Calculated properties

HSE06 run on magnesium titanium nitride (MgTi₅N₆) (#12) finished: calculated band-gap energy = 0.00 eV
r²SCAN run on Sr2Cu4SnSb3 (P-4m2) finished: V/N = 22.3 Å³ per atom
r²SCAN run on AlMo₄Te₄Se₄ (#216) finished: slope of E_g versus pressure = -17.5 meV/GPa, calculated band gap volume deformation potential = 1.13 eV, calculated dE_g^dir/d ln V = 0.73 eV, relative change in magnetic moment per unit volumetric strain, (dM/M)/(dV/V) = 0.60, bulk modulus = 64.6 GPa
r²SCAN+rVV10 run on strontium tin selenide (Sr₅SnSe₆) (#12) finished: stiffness coefficient c11 = 85.0 GPa, stiffness coefficient c12 = 24.6 GPa, stiffness coefficient c13 = 34.3 GPa, stiffness coefficient c22 = 84.9 GPa, stiffness coefficient c23 = 34.3 GPa, stiffness coefficient c33 = 75.3 GPa
r²SCAN+rVV10 run on C₁₃H₂₂N₂O₂ (#2) finished: V/N = 7.8 Å³ per atom
r²SCAN run on CuCoSiS4 (Imma) finished: conduction-band density-of-states effective mass = 2.0 m_0, N_c at 300 K = 7e+19 cm^-3, energy separation to the next conduction band = 0.00 eV, hole mass = 0.91 m_0, hole density-of-states effective mass = 1.5 m_0, N_v at 300 K = 4.5e+19 cm^-3
HSE06 run on C₈HF₇N₂ (#145) finished: calculated band-gap energy = 4.23 eV
r²SCAN run on Zr2Rh5Ga (Pbam) finished: V/N = 15.2 Å³ per atom